First-principles data

Task: estimate the DFT-PBEsol result for bismuth at the germanium position (Bi_Ge) in GeSi7 (Amm2) (1 in 4) (remark: doubtful).
Answer: substitution energy 1.4 eV

Q: What does DFT-PBEsol give for N substituting for O in Y2CO (R-3m) (1 in 7)?
A: The substitution energy is 3.6 eV.

Q: What does PET-OMat-S (machine-learned potential) give for Ni substituting for Si (next to 1 Mo, 5 Si and 4 W) in W3MoSi8 (Pmmm) (1 in 16)?
A: The substitution energy is 1.3 eV.

Q: What does MACE-MPA-0 (machine-learned potential) give for indium at the niobium position (In_Nb) in HfNbO4 (hafnium niobium oxide) (P-4m2) (1 in 4)?
A: The substitution energy is 0.0 eV.

Q: What does DFT-PBEsol give for silver at the copper position (Ag_Cu) in AuCuSb2 (gold copper antimonide) (P-3m1) (1 in 9)?
A: The substitution energy is 0.3 eV.

Q: What does PET-OMat-S (machine-learned potential) give for palladium at the nickel position (Pd_Ni) (16-fold site) in AuBe5-type Ni5Hf (1 in 20)?
A: The substitution energy is -0.6 eV.

Q: What does WC give for aluminum at the gallium position (Al_Ga) (next to 4 Sb) in Ga2In2AsSb3 (P1) (1 in 8) (remark: doubtful: it includes the strain energy of another functional's geometry)?
A: The substitution energy is 0.0 eV.

Task: estimate the MACE-MPA-0 (machine-learned potential) result for strontium at the yttrium position (Sr_Y) in YSc2AlN4 (yttrium scandium aluminum nitride) (P2/m) (1 in 4).
Answer: substitution energy 3.4 eV